DFT results

crystal	symmetry	case	measured	theory	remark	result
Ba3SSe2	Immm	-	-	r²SCAN	-	compression modulus 41 GPa
Cu4ZnAl	No. 12	+1.5% biaxial strain in (100), no Poisson relaxation	-	PBEsol	without LO-TO splitting	highest-frequency Γ mode without LO–TO splitting 294 cm-1
Fe2AlSi	No. 123	biaxial ε∥ = -1.2%, (100) plane	-	HSE06	-	V/N 10.4 Å³/atom
Hf3TiCN3	Pm-3m	on the lattice of Hf3ZrCN3	-	PBEsol	-	electronic DOS in a window of about ±0.2 eV centered on the Fermi energy 0.375 states/eV per atom
NaZnP	No. 187	-	-	PBEsol	-	V/N 20.4 Å³/atom
SnPbSi2CGe3	No. 8	-	-	r²SCAN	-	electronic DOS in a window of about ±0.4 eV centered on the Fermi energy 0.108 states/eV per atom; Γ-point frequency of the computational cell's topmost phonon branch 665.0 cm-1; alloy formation enthalpy from the Cm parent compounds Sn2Si2CGe3 and Pb2Si2CGe3 18.72 meV/atom
K2SrOsO6	Fm-3m	-	-	r²SCAN	-	compression modulus 82 GPa
CdB2ZrS3O3	No. 1	-	-	HSE06	-	formation enthalpy -1.71 eV atom⁻¹
Li2H6PtO6	No. 147	-	-	rVV10	-	V/N 7.6 Å³/atom
Pt7Ni2	No. 162	P = 2.5 GPa	-	r²SCAN	without LO-TO splitting	highest-frequency Γ mode without LO–TO splitting 207 cm-1
Zn2SnSiN4	No. 82	biaxial ε∥ = -1%, (001) plane	-	r²SCAN	-	lowest zone-centre optic mode frequency (negative when imaginary) 161.6 cm-1; average electronic part of the relative permittivity 5.672; n∞ (orientational average) 2.382
CaAu2AlS4	No. 121	-	-	PBEsol	-	lowest zone-centre optic mode frequency (negative when imaginary) -47.06 cm-1
AlPt2Si2	No. 12	-	-	HSE06	-	elastic Debye temperature θD 314.1 K
Mn2Fe4Al5Sn	Imm2	-	-	PBEsol	-	magnetic moment per atom 0.82 μB per atom
beta-WB	-	-	-	HSE06	-	lowest zone-centre optic mode frequency (negative when imaginary) 159.2 cm-1
Mg4Pd3In	No. 123	-	-	PBEsol	-	electronic DOS in a window of about ±0.2 eV centered on the Fermi energy 0.358 states/eV per atom
Ti2Ni	No. 139	biaxial ε∥ = +2.4%, (001) plane	-	PBEsol	without LO-TO splitting	highest-frequency Γ mode without LO–TO splitting 322 cm-1
PdCu7	No. 225	-	-	GFN1-xTB (tight binding)	-	V/N 13.9 Å³/atom
SrGaAlTeSe3	No. 39	cell parameters taken from SrInAlTeSe3	-	mTASK	-	calculated smallest valence-to-conduction band gap at the same k-point 2.639 eV
Y2NiPtC	No. 123	-	-	r2SCAN+rVV10	-	electronic DOS in a window of about ±0.2 eV centered on the Fermi energy 0.434 states/eV per atom
1T-PtSe2	No. 164	-	-	optB88-vdW	-	lowest zone-centre optic mode frequency (negative when imaginary) 161.6 cm-1
Pb2Zn2SeSTe2	No. 6	cell parameters taken from Pb2Sn2SeSTe2	-	HSE06	doubtful: a control may not isolate what it is meant to, or may not be quite as described; without LO-TO splitting	highest-frequency Γ mode without LO–TO splitting 314 cm-1
AuBiOTe	Cmme	at 1.5 GPa	-	HSE06	-	calculated band gap Eg 0.50 eV
VAu5	No. 10	biaxial ε∥ = +1.5%, (001) plane	-	HSEsol	-	magnetic moment per atom 0.00 μB per atom
Ca3N2	No. 194	-	Ca3N2 (α, anti-bixbyite, Ia-3): band gap = 1.55 eV	HSE06	-	calculated band gap Eg 1.54 eV
Rb2V2BrCl5	No. 38	-	-	HSE03	not the ground state; doubtful: it relaxed to a cell whose proportions differ from the given one's by over 8%	max. atomic spin moment ms 2.636 μB; alloy formation enthalpy from the P63/mmc parent compounds RbVBr3 and RbVCl3 2.102 meV/atom
ZrSe3	No. 11	uniaxially strained by -2% along [010]	unstrained ZrSe3 (P21/m): highest zone-centre phonon = 302 cm⁻¹ (298 K, Ag mode, Raman)	GFN1-xTB (tight binding)	without LO-TO splitting	highest-frequency Γ mode without LO–TO splitting 251 cm-1
W2Ir3Zn	No. 123	-	-	MS2	-	electronic DOS in a window of about ±0.2 eV centered on the Fermi energy 0.455 states/eV per atom
ZrSiO4	P4/nbm	-	ZrSiO4 (zircon, I41/amd): formation enthalpy = -2023.8 kJ/mol (298 K)	r²SCAN	-	formation enthalpy -3.29 eV atom⁻¹
LiThNTe	No. 166	-	-	r²SCAN	-	formation enthalpy -1.66 eV atom⁻¹
Sn2Cd2SeTe3	No. 160	-	-	LDA	doubtful: it includes the strain energy of another functional's geometry	formation enthalpy -0.30 eV atom⁻¹
SrCaGe2Se4	No. 10	biaxial ε∥ = +2.4%, (001) plane	-	optB88-vdW	-	V/N 26.7 Å³/atom